With GGA-PBEsol, we obtain for SnGe2SiS8 (space group P2) a shear modulus (Hill average) of 13.07 GPa, a Young's modulus (Hill average) of 32.23 GPa, a highest zone-centre vibration of the computed cell of 536.9 cm⁻¹, a Poisson's ratio (Hill average) of 0.233, a longitudinal speed of sound in a polycrystal of 3.450 km/s and a transverse speed of sound in a polycrystal of 2.035 km/s. Calculations on monoclinic NbBi2NaO6 (space group No. 14) with MACE-MPA-0 (machine-learned potential) yield a shear modulus (Hill average) of 36.00 GPa, a Young's modulus (Hill average) of 92.22 GPa, a Poisson's ratio (Hill average) of 0.281, a longitudinal speed of sound in a polycrystal of 4.024 km/s, a transverse speed of sound in a polycrystal of 2.221 km/s and an elastic Debye temperature of 303.4 K. Calculations on In3Ga2AlN6 (space group R3) with GFN1-xTB (tight binding) yield a shear modulus (Hill average) of 36.45 GPa, a Young's modulus (Hill average) of 95.72 GPa, an elastic constant C11 of 135.9 GPa, an elastic constant C12 of 60.09 GPa, an elastic constant C13 of 54.50 GPa and an elastic constant C33 of 159.5 GPa. Calculations on Cd3Zn2Te3Se2 (space group Cm) with Stillinger-Weber (force field) yield a shear modulus (Hill average) of 24.35 GPa, a Young's modulus (Hill average) of 63.29 GPa, a highest zone-centre vibration of the computed cell of 306.2 cm⁻¹, an energy of mixing from Cd3Zn2Se5 and Cd3Zn2Te5 in the Cm structure of 28.44 meV/atom, a Poisson's ratio (Hill average) of 0.300 and a longitudinal speed of sound in a polycrystal of 3.847 km/s. With PET-OMat-S (machine-learned potential), we obtain for tetragonal RhTa4Zr4 (space group No. 139) a shear modulus (Hill average) of 18.90 GPa, a Young's modulus (Hill average) of 54.17 GPa, an elastic constant C11 of 164.0 GPa, an elastic constant C12 of 109.1 GPa, an elastic constant C13 of 127.6 GPa and an elastic constant C33 of 152.9 GPa. With PET-OMAD-S (machine-learned potential), we obtain for trigonal TlPbCsCl6 (space group No. 149) a shear modulus (Hill average) of 2.81 GPa, a Young's modulus (Hill average) of 7.76 GPa, an elastic constant C11 of 20.91 GPa, an elastic constant C12 of 15.28 GPa, an elastic constant C13 of 8.81 GPa and an elastic constant C33 of 8.86 GPa. With PET-OMat-S (machine-learned potential), we obtain for Cu3AgCd2Si2Te8 (space group C2) a shear modulus (Hill average) of 17.70 GPa, a Young's modulus (Hill average) of 46.98 GPa, a highest zone-centre vibration of the computed cell of 342.4 cm⁻¹, an energy of mixing from Cu2CdSiTe4 and Ag2CdSiTe4 in the I-42m structure of 3.505 meV/atom, a Poisson's ratio (Hill average) of 0.327 and a longitudinal speed of sound in a polycrystal of 3.501 km/s. Calculations on InCl3 (space group C2/m) with BEEF-vdW yield a shear modulus (Hill average) of 6.87 GPa, a Young's modulus (Hill average) of 17.93 GPa and a Poisson's ratio (Hill average) of 0.304.